Crystal & Space group & Theory & ⟨q$_{Bader}$⟩(Zr) [e] & ⟨q$_{Bader}$⟩(Ti) [e] & ⟨q$_{Bader}$⟩(Ni) [e] & ⟨q$_{Bader}$⟩(P) [e] \\
\hline
monoclinic ZrTi$_{2}$Ni$_{4}$P$_{4}$ & Pm & DFT-r2SCAN & 1.69 & 1.48 & -0.11 & -1.05 \\